Calculations on LaO$_{2}$ [#225] with RPA@r²SCAN (remark: doubtful: a missing or small moment may come from starting with too little spin, or none) yield an energy difference ΔE with respect to the C2/m phase of 332.6 meV atom⁻¹.

Calculations on AsSb [#225] with MACE-MPA-0 (machine-learned potential) (remark: doubtful: it includes the strain energy of another functional's geometry) yield an energy difference ΔE with respect to the C2/m phase of 31.01 meV atom⁻¹.

With DFT (PBEsol), we obtain for InSb an energy difference ΔE with respect to the C2/m phase of -144.0 meV atom⁻¹.

Calculations on alpha-O [#12] (starting from the C2/c structure) with OFR2 (remark: doubtful: it includes the strain energy of another functional's geometry) yield an energy difference ΔE with respect to the C2/m phase of -2.60 meV atom⁻¹.

Calculations on CrAs$_{2}$ [#58] with DFT (PBEsol) (remark: not the ground state; doubtful) yield an energy difference ΔE with respect to the C2/m phase of 78.00 meV atom⁻¹.

With RPA@r²SCAN, we obtain for PdSi2 [Pnnm] an energy difference ΔE with respect to the C2/m phase of -63.52 meV atom⁻¹.

With MACE-MPA-0 (machine-learned potential), we obtain for BaBiO$_{3}$ [#221] an energy difference ΔE with respect to the C2/m phase of 20.86 meV atom⁻¹.

Calculations on SbSe$_{2}$ [#194] with DFT-LDA (remark: doubtful: it includes the strain energy of another functional's geometry) yield an energy difference ΔE with respect to the C2/m phase of 181.4 meV atom⁻¹.

With r²SCAN+D4, we obtain for SrP [Fm-3m] (remark: doubtful: it includes the strain energy of another functional's geometry) an energy difference ΔE with respect to the C2/m phase of 249.1 meV atom⁻¹.

Calculations on CuS [#216] with hybrid DFT (HSE06) (remark: doubtful: it includes the strain energy of another functional's geometry) yield an energy difference ΔE with respect to the C2/m phase of 28.79 meV atom⁻¹.

With DFT-LDA, we obtain for fluorite-type SiO2 [Fm-3m] an energy difference ΔE with respect to the C2/m phase of 1039 meV atom⁻¹.

With DFT (r2SCAN), we obtain for fluorite-type GeO$_{2}$ (remark: doubtful: two programs disagree under PBEsol) an energy difference ΔE with respect to the C2/m phase of 663.5 meV atom⁻¹.

Calculations on CaCu$_{2}$Sn$_{2}$ [#139] with revTPSS (remark: doubtful: it includes the strain energy of another functional's geometry) yield an energy difference ΔE with respect to the C2/m phase of 58.40 meV atom⁻¹.

With DFT (PBEsol), we obtain for SrHOCl [#156] an energy difference ΔE with respect to the C2/m phase of 22.61 meV atom⁻¹.

With hybrid DFT (HSE06), we obtain for PdSnSe$_{4}$ [#12] (starting from the P$\bar{1}$ structure) (remark: doubtful: it includes the strain energy of another functional's geometry) an energy difference ΔE with respect to the C2/m phase of 0.01 meV atom⁻¹.

With optB88-vdW, we obtain for Cs3RhF6 [Fm-3m] an energy difference ΔE with respect to the C2/m phase of 7.79 meV atom⁻¹.

With PET-OMAD-S (machine-learned potential), we obtain for CuAsSe4 [I41md] an energy difference ΔE with respect to the C2/m phase of 206.9 meV atom⁻¹.

With hybrid DFT (HSE06), we obtain for PbAs [#164] (remark: doubtful: it includes the strain energy of another functional's geometry) an energy difference ΔE with respect to the C2/m phase of 147.8 meV atom⁻¹.

With AM05, we obtain for FePdNi [P-6m2] (remark: doubtful: it includes the strain energy of another functional's geometry) an energy difference ΔE with respect to the C2/m phase of 52.46 meV atom⁻¹.

Calculations on BC8 C with DFT (PBEsol) yield an energy difference ΔE with respect to the C2/m phase of 506.8 meV atom⁻¹.

Calculations on Zr2PdSi2 [Immm] with r²SCAN+rVV10 (remark: doubtful: it includes the strain energy of another functional's geometry) yield an energy difference ΔE with respect to the C2/m phase of 12.77 meV atom⁻¹.

With PBEsol+D3(BJ), we obtain for ordered Mg$_{0.5}$Zn$_{0.5}$O [#156] (remark: doubtful: it includes the strain energy of another functional's geometry) an energy difference ΔE with respect to the C2/m phase of 53.77 meV atom⁻¹.

Calculations on CdI2-type SiS$_{2}$ [#164] with mBEEF (remark: doubtful: it includes the strain energy of another functional's geometry) yield an energy difference ΔE with respect to the C2/m phase of -167.6 meV atom⁻¹.

With OFR2, we obtain for Zn$_{3}$Sb$_{2}$ [#164] (remark: doubtful: it includes the strain energy of another functional's geometry) an energy difference ΔE with respect to the C2/m phase of 57.84 meV atom⁻¹.